We ran r²SCAN+rVV10 on a sheet of FeTa2S6 in C2/m (1 layer) (remark: doubtful) and found that its vacuum work function is 5.5 eV. We ran DFT-PBEsol on the rhombohedral CaPtZn2(11-20) surface in No. 160 (6.5 Å film) and found that its density of states N(E) averaged over approximately EF ± 0.2 eV is 0.427 states/eV per atom. When hexagonal BaCuSi in No. 187 is calculated with DFT-HSE06, the computed band gap is 0.0 eV. We ran PET-OMat-S (machine-learned potential) on Cs substituting for Ba (4-fold site) in palmierite-type Ba3Nb2O8 in R-3m (1 in 6) and found that its ΔE_sub is 4.4 eV. When Zr at the Ti position (ZrTi) in tetragonal Ti2ZnSn in No. 139 (1 in 18) is calculated with PET-OMat-S (machine-learned potential), the ΔE_sub is -0.1 eV. When P at the S position (PS) in tetragonal ordered Rb1.5K0.5S in No. 115 (1 in 8) is calculated with DFT-HSE06 (remark: doubtful), the computed largest gap near EF is 1.354 eV. When a neutral Cs monovacancy (VCs) (site 2 of 2) in monoclinic Cs2Na3LiAs2 in No. 6 (32-atom cell) is calculated with DFT (LDA) (remark: doubtful), the net spin magnetisation per cell is 0.237 μ_B and the largest atomic spin magnetic moment is 0.044 μ_B. When Au at the Ni position (AuNi) in trigonal CoNi2Ga6 in No. 164 (1 in 8) is calculated with DFT-r2SCAN, the cell parameter a is 3.994 Å, the unit-cell edge length c is 9.842 Å, the average distance from the dopant site to its 8 nearest neighbors is 2.633 Å and the atomic volume change ΔΩ/Ω0 is 2.232 %.